r²SCAN+rVV10 run on Pmc21 ScAlN2(110) [wurtzite (10-10)] on Pn-3m SiC2N4(110) finished: separation work = 0.853 J/m^2, minimum interfacial distance = 1.93 Å, interfacial dipole shift = -0.967 eV
r²SCAN+rVV10 run on cubic BeS(100) with a hexagonal Ti₂AlC(0001) overlayer (remark: this method failed a lab check: work of separation) finished: separation work = 2.50 J/m^2